DFT results

| Compound | Symmetry | Case | Functional | Remark | Result |
|---|---|---|---|---|---|
| tetragonal Mg2Rh | #139 | - | PBEsol | - | a 3.167 Å; cell parameter along the c axis 10.048 Å |
| Ge(100)-(2×1), with one H on each dimer atom | - | etch step (*Ge)2(*GeH)GeH + H2O(g) → (*Ge)2(*GeH)Ge(OH) + H2(g) (H2O replacing H), 1.28 nm² cell | transition-state theory on HSE06-D3(BJ)//r²SCAN+rVV10 with a CCSD(T) cluster correction | r2SCAN+rVV10 missed its lab check on barriers | log10 reaction rate (s⁻¹ per free site, from gas, 1 Torr, 25 °C) -29.4; log10 reaction rate (s⁻¹ per free site, from gas, 1 Torr, 250 °C) -15.6; log10 reaction rate (s⁻¹ per free site, from gas, 1 Torr, 600 °C) -8.0; log₁₀ of the surface reaction rate constant k (s⁻¹) from the adsorbed state at 25 °C -23.7; log₁₀ of the surface reaction rate constant k (s⁻¹) from the adsorbed state at 250 °C -8.7 |
| cubic RuSi | #221 | V_Ru–B complex | RPBE on rescaled r²SCAN geometries | not checked against measurements | log₁₀ cv for 50% B trapping at 100 °C (cv in vacancies per host atom) -10.0; log₁₀ cv for 50% B trapping at 400 °C (cv in vacancies per host atom) -6.1; log₁₀ cv for 50% B trapping at 800 °C (cv in vacancies per host atom) -4.3 |
| monoclinic HfO2 | P21/c | Se on O's site, on the O site with 3 Hf neighbours at a mean 2.08 Å, net spin 1 μB at charge +1 and 0 μB at charge 0 | DD-r²SCAN + one-dimensional multiphonon theory with HSE06 coupling | it has rearranged away from the named sites; one charge is never the lowest (negative U); the host also self-traps holes; from an extrapolated curve; such values missed their lab check badly, and real capture can be far faster | hole capture cross section by direct multiphonon emission at 300 K for the defect in charge state 0 8e-22 cm² |
| aqueous half-reaction [CrCl2(H2O)4]⁺ + e⁻ ⇌ [CrCl2(H2O)3] + H2O | - | - | LC-ωPBE-D3(BJ)/SMD//B3LYP-D4 with no outer waters and a literature proton hydration energy | the same calculation in ωB97M-V/SMD missed its lab check; the method's mean absolute error on like measurements is 0.44 V | standard potential E° vs. SHE 0.12 V |
| free-standing monolayer 1H-MoSe2 with two Se vacancies, one in each face and as close as they can be | - | laterally periodic 79-atom layer | r²SCAN+rVV10 | - | highest occupied molecular orbital (HOMO) energy with respect to vacuum -5.60 eV; lowest unoccupied molecular orbital (LUMO) energy with respect to vacuum -4.43 eV |
| cubic RuAl | #221 | H_i diffusion, H2 pressure of 1 bar, dilute-solution approximation, neglecting tunneling and compound formation | r²SCAN + harmonic transition-state theory | not checked against measurements | log10 permeability in atoms/(m·s) at 100 °C 12.0; log10 permeability in atoms/(m·s) at 400 °C 15.3; log10 permeability in atoms/(m·s) at 800 °C 16.8 |
| methylated silica glass (SiCOH) with three Si atoms per methyl group (simulation cell Si30C10O55H30) | - | reaction Si-O + NH3 → Si-NH2 + H-O of one molecule with one Si-O bond, single 1.62 Å bond picked for low TS energy, attacked Si 4-fold coordinated by O, leaving O 2-fold coordinated by Si, bond angle at that O 122° | r²SCAN+rVV10 | not checked against measurements; the glass is a bond-switching model; the starting state may be no true minimum | pre-reactive complex energy relative to the separated reactants (free molecule and empty glass) -0.40 eV |
| one Mo atom on free-standing monolayer 1H-MoS2 with a vacancy of one Mo and all its six S neighbours | - | - | RPBE on r²SCAN+rVV10 geometries | the same calculation in r2SCAN+rVV10 missed its lab check; the empty opening is metastable | binding energy at the most stable site, relative to the free atom (positive = bound) 6.59 eV; ETS − E_free atom for penetration through the sheet -5.81 eV; lowest-energy-site energy with respect to an adatom on the pristine monolayer -5.77 eV; transition-state energy for passing through the sheet, relative to an adatom on the pristine sheet -4.99 eV |
| gas-phase dissociative ionization e⁻ + InMeBr → InBr⁺ + CH3 + 2 e⁻ | - | - | r²SCAN-D4//ωB97X-D3(BJ) | not checked against measurements | thermodynamic threshold energy at 0 K 9.76 eV |
| cubic Ag | #225 | substitutional Rh (Rh_Ag) | r²SCAN + defect scattering theory | - | residual resistivity per atomic percent in the dilute limit 2.69 μΩ cm per at.% |
| cubic Pt | #225 | Co substituting for Pt at an intrinsic stacking fault (ISF) on (111) | r2SCAN | this method probably overstates the magnetism | local magnetic moment on Co in the site adjacent to the fault plane 2.34 μB; μ(Co) far from the fault 2.31 μB |
| polar orthorhombic Hf0.5Zr0.5O2 with C substituting for 12.5% of the cations | - | σ = 0, Hf14Zr14C4O64 SQS (one configuration), monodomain, direction 1 = longest axis, direction 3 = +P defined from the fluorite structure | r²SCAN+rVV10 | not checked against measurements; functionals disagree widely | e33 -0.51 C/m² |
| N2H4* + Cl* → NH2NH* + HCl* on Ir(111) | - | - | harmonic transition-state theory on rev-vdW-DF2 | this method missed its lab check on barriers; a lower minimum lies just before the saddle | log10 k_fwd (s⁻¹ per site, unit coverages) at 200 °C 2.9; log10 k_fwd (s⁻¹ per site, unit coverages) at 300 °C 4.9; log10 k_fwd (s⁻¹ per site, unit coverages) at 400 °C 6.3 |
| Mg_In + H near the interface of amorphous Al2O3 on amorphous In3GaZn2O8 | - | distance from interface 1 into the amorphous In3GaZn2O8: 2.4 Å | HSE06 | one site in one model; one charge is only metastable; this method missed its lab check | trap energy ET − EV for the 0/-2 transition, with respect to the a-In3GaZn2O8 valence band 3.90 eV |
| the aqueous cleavage of the Si-Br bond of Si(SiH3)3-Br (a cluster model of silicon after a halogen's etch) by F⁻ | - | 3 further explicit waters, etchant at 1 mol/L, associative path | ωB97M-V/SMD//B3LYP-D4 | this method missed its lab check | ΔG of the reactant complex vs. separated reactants (25 °C) 49.4 kJ mol⁻¹; G(adduct intermediate) − G(separated reactants) at 25 °C -39.2 kJ mol⁻¹; product-complex free energy at 25 °C, referenced to the free reactants -43.4 kJ mol⁻¹ |
| W | Im-3m | Br trapped at a vacancy, Br next to 14 W, including the vacancy's formation, Br taken from HBr with release of H2 | RPBE on rescaled r²SCAN geometries | not checked against measurements | solution energy without ZPE correction 5.33 eV; energy of dissolution (r2SCAN ZPVE included) 5.32 eV |
| wurtzite AlN co-doped with Sr (12.5% of cation sites) and Ge (12.5% of cation sites) | - | zero stress, single Al36Sr6Ge6N48 SQS, monodomain state | PBEsol | not checked against measurements | e33 1.23 C/m²; e31 -0.46 C/m²; e15 -0.40 C/m²; e31,f -0.87 C/m² |
| Sr5Ti4O13 member of the Ruddlesden-Popper homologous series | - | (001) film at -3% biaxial strain, space group Ccce, the ideal Ruddlesden-Popper cell's axes a ≤ b, single domain at 0 K and fixed strain | r²SCAN+rVV10 with PBEsol's Born charges and ε∞ | this method missed its lab check | large-signal εr (E ⊥ film plane, ±1 MV/cm) 95.2; induced out-of-plane polarisation at a field of 1 MV/cm 8.34 μC/cm2; stored energy density at an out-of-plane field of 1 MV/cm 4.01 J/cm³ |
| gas-phase reaction Ir(EtCp)(chd) → Ir(EtCp) + chd | - | chd: 1,3-cyclohexadiene | a collision-limit estimate on CCSD(T)//PBE0-D3(BJ) with Lindemann falloff | not checked against measurements; the products need a change of spin | log k upper limit (base 10, k in s⁻¹) at 300 °C and 100 Pa N2 -21.1 |
| reaction Pt(CH3)2(cod)* → Pt(CH3)(cod)* + CH3* on Si-terminated PtSi(011) (axes b < a < c) | - | cod: 1,5-cyclooctadiene | harmonic transition-state theory on r²SCAN+rVV10//rev-vdW-DF2 | the same calculation in rev-vdW-DF2 missed its lab check on barriers; it probably has a faster way to split; DFT didn't follow the whole path | log10(kf/s⁻¹) at 200 °C 8.1; log10(kf/s⁻¹) at 300 °C 8.9; log10(kf/s⁻¹) at 400 °C 9.5; log10 kb (s⁻¹ per site, unit coverages) at 300 °C -5.5; log10 of the reactive uptake coefficient per gas-surface collision at T = 300 °C 0.0 |
| beta-Si3N4 | #176 | O–O complex (O_i–O_N), charge state -1, Cs symmetry | r2SCAN | the structure may be metastable in r2SCAN | mean O–Si distance over 2 neighbors of the defect O with the longer nearest-Si distance 1.644 Å; minimum O-Si bond distance at the defect site 1.601 Å; total magnetic moment (spin contribution) 0 μB |
| gaseous GaCl2(OiPr)⁺ | - | doublet, cation of: dichloro(isopropoxo)gallium | ωB97X-D3(BJ) | the ion is at best metastable | zero-point energy 2.693 eV |
| clean Ru(0001) | - | reaction MoO2Cl2 → MoOCl2* + O* at a full inhibitor layer of ethanol (bound by EtOH → C2H5O* + ½ H2; 5.7 per nm²), less one molecule per cell,, 1.57 nm² of surface per supercell | r²SCAN+rVV10 | not checked against measurements; the inhibitors move aside, over an unknown barrier; the top may be a constrained point on the way into the layer | energy of the transition state with respect to the separated reactants -0.69 eV; transition-state destabilization by the inhibitor (positive if raised), inhibited minus uninhibited surface at their respective best sites 2.37 eV |